First-principles data

Crystal & System & Method & Remark & Reaction energy of the ligand's uptake [eV] \\
\hline
clean (111) surface of bixbyite In2O3 & reaction In(OCH3)* + CH3OH(g) → In(OCH3)2* + H* (on O) at a top In atom (originally bonded to 5 O), 1.78 nm² cell & r2SCAN+rVV10 & not checked against measurements; a state may be metastable & -1.79 \\
(110) surface of ZnF2 & reaction Zn* + F* + SiI4(g) → ZnI* + SiFI3(g) at a top Zn atom (originally bonded to 5 F), 1.65 nm² cell & ωB97M-V//r2SCAN+rVV10 & not checked against measurements & -1.07 \\